DFT results

Formula  System  Theory  Remark  Mean out-of-plane polar cation-anion offset in the bulk [Å]
shorted parallel-plate capacitor made of (0001)-oriented WZ Zn0.67Mg0.33O and (111)-oriented, nitrogen-terminated HfN electrodes  monodomain ordered-alloy ferroelectric (zigzag minority-cation chains) 8 cation layers thick, B1 HfN constrained to its in-plane lattice, abrupt interfaces  r2SCAN+rVV10  not checked against measurements  0.61
short-circuited metal-ferroelectric-metal capacitor of P4mm KNbO3(001) with SrO-terminated SrNbO3(001) as the metal  17 cation planes thick, ending in NbO2, cubic perovskite SrNbO3 strained to fit the film, started as one domain, polarity named as it started  r2SCAN+rVV10  not checked against measurements  0.14
shorted parallel-plate capacitor made of (0001)-oriented WZ ZnO and (111)-oriented, titanium-terminated TiC electrodes  B1-phase TiC strained in plane to the film's lattice parameters, 8 cation layers in the film, monodomain  r2SCAN+rVV10  not checked against measurements  0.63
shorted metal-ferroelectric-metal structure of Pca2_1 Hf0.5Zr0.5O2(001) with Ti-terminated TiN(111) as top and bottom electrodes  8 cation planes thick, ordered alloy, rock-salt TiN strained to fit the film, single domain, polarization counted from cubic fluorite, with Ga in place of all the outermost cations and 1/2 O removed for each outermost cation at its top interface, polarized away from the top interface  r2SCAN+rVV10  not checked against measurements; the film became distorted at an interface  0.29